Calculated properties

Calculations on PbGe(PO4)2 (C2/m) with r²SCAN with spin–orbit coupling yield a spin splitting ΔEVB of 0.00 meV, a valence-band spin-splitting constant of 0.00 eV Å, a spin-orbit-induced spin splitting in the conduction band of 0.00 meV and a spin-splitting strength α in the conduction band of 0.00 eV Å.
Calculations on Al3Ta3C (Fd-3m) with r²SCAN (remark: metallic, and in good metals electrons carry most of the heat) yield a B/G of 1.65, a P-wave velocity VP of 5.94 km s⁻¹, a shear sound velocity of 3.44 km s⁻¹, a Debye-averaged speed of sound of 3.81 km s⁻¹, a Debye temperature of 466 K and a κL,min of 1.2 W/m·K.
Calculations on NiCu2Te4 (Imma) with r²SCAN yield an enthalpy of formation of -0.1 eV per atom.
Calculations on NbZr2HfN (P4/mmm) with r²SCAN yield an avg. Bader charge (Hf) of 0.96 e, an avg. Bader charge (Zr) of 1.12 e, an avg. Bader charge (Nb) of -1.17 e and an avg. Bader charge (N) of -2.03 e.
Calculations on Ba3Dy2O5Cl2 (I4/mmm) with HSE (remark: 4f levels left out) yield a calculated lowest direct bandgap of 5.09 eV.
Calculations on SnMgSr2O5 (Cmc21) with r²SCAN yield an avg. Bader charge (Sr) of 1.58 e, an avg. Bader charge (Mg) of 1.73 e, an avg. Bader charge (Sn) of 2.43 e and an avg. Bader charge (O) of -1.46 e.
Calculations on MnAsO2 (P-1) with r²SCAN+U yield a Mn 3d PDOS at EF (states/eV/Mn atom) of 0.38, an As 4s PDOS at EF (states/eV/As atom) of 0.050, an As 4p PDOS at EF (states/eV/As atom) of 0.39 and an O 2p PDOS at EF (states/eV/O atom) of 0.13.
With r²SCAN, we obtain for AlPd2MgSr (I-4m2) an interband ε2 at 0.5 eV of 50, an interband ε2 at 0.75 eV of 46, an interband ε2 at 1 eV of 33, an interband ε2 at 1.25 eV of 31, an interband ε2 at 1.5 eV of 25 and an interband ε2 at 2 eV of 8.0.
With r²SCAN+rVV10, we obtain for Y5RbPo8 (C2/m) a number of electrons in occupied 4p states per Rb atom of 6.0, a band center ε_4p − E_VBM of occupied Rb states of -12.08 eV, a number of electrons in occupied 4d states per Y atom of 1.8, a band center ε_4d − E_VBM of occupied Y states of -2.28 eV, a number of electrons in occupied 6p states per Po atom of 4.6 and a band center ε_6p − E_VBM of occupied Po states of -2.01 eV.
Calculations on Al6CuCo5 (Cmmm) with r²SCAN yield a calculated band gap Eg of 0.0 eV.
With r²SCAN, we obtain for Pt2RhHf (P4/mmm) a K0 of 250 GPa.
With r²SCAN, we obtain for Al2ZnPt9 (P4/mmm) a Pt 5d PDOS at EF (states/eV/Pt atom) of 0.83, a Zn 3d PDOS at EF (states/eV/Zn atom) of 0.014 and an Al 3p PDOS at EF (states/eV/Al atom) of 0.12.
Calculations on NbTi4B6 (Cmmm) with r²SCAN yield an enthalpy of formation of -0.9 eV per atom.
Calculations on PuLa2Ca3N6 (C2/m) with r²SCAN yield an avg. Bader charge (Ca) of 1.46 e, an avg. Bader charge (La) of 1.81 e, an avg. Bader charge (Pu) of 2.14 e and an avg. Bader charge (N) of -1.69 e.
Calculations on C20H24CuN18O8 (P-1) with HSE yield a calculated lowest direct bandgap of 3.74 eV.
With HSE, we obtain for BiEuRb (P4/nmm) a calculated lowest direct bandgap of 1.27 eV.